First-principles data

PBE+D3(BJ) run on GaAl2BN4 (space group Pmm2) finished: electron effective mass = 0.33 m₀
DFT (PBEsol) run on CsMgF3 (space group Pm-3m), +1.5% uniaxial strain along [111] finished: calculated bandgap = 6.78 eV
DFT (PBEsol) run on Fe2Ni (space group I4/mmm), under an applied pressure of 1.5 GPa finished: volume per atom = 10.8 Å3/atom
Tersoff (force field) run on GeSi3 (space group P3m1), +0.8% axial strain in the [0001] direction finished: volume per atom = 20.7 Å3/atom
hybrid DFT (HSE06) run on ZrPN3 (space group Amm2) finished: calculated minimum vertical band gap = 1.525 eV
DFT (PBE) run on InSc3O6 (space group Cm) (remark: doubtful: it includes the strain energy of another functional's geometry) finished: enthalpy of formation = -2.96 eV/atom
GFN1-xTB (tight binding) run on zinc-blende BP, (001) plane strained biaxially by +3%, remaining dimensions unchanged finished: calculated bandgap = 1.82 eV; vs experimental value: unstrained BP (zinc blende, F-43m): band gap = 2.0 eV
DFT (PBE) run on LaYSc2O6 (space group P-6m2) finished: a-axis lattice constant = 3.676 angstrom, c = 24.81 angstrom, density = 4.732 g/cm^3, mean NN distance = 2.131 angstrom, smallest first-neighbour distance of yttrium = 2.330 angstrom, largest Y–ligand distance in the first coordination shell = 2.333 angstrom